DFT results

ωB97M-V/SMD//B3LYP-D4 with no outer waters run on [Au(NO3)(OH)]⁻ in aqueous solution, linear, singlet, ligand bound by 1 O; ligand, in any protonation state: nitrate finished: Wiberg bond index (WBI) for Au–O(ligand) = 0.29, WBO(Au–OH) = 0.47